Nb2Ti2CN2 (No. 44) by r2SCAN -> density 6.557 g cm⁻³, avg. NN distance r_NN 2.099 Å, unit-cell parameter a 4.300 Å, length of lattice vector b 4.364 Å, cell parameter along the c axis 8.681 Å, average distance from the Ti site to its first coordination shell 2.140 Å
TaW2C2 (C2/m) by PBEsol -> V/N 11.8 A^3/atom